## molybdenum diselenide (MoSe2), 2D slab, two layers, turned 180°, Se over a hollow
DFT (PBE) results
ionization potential: 5.10 eV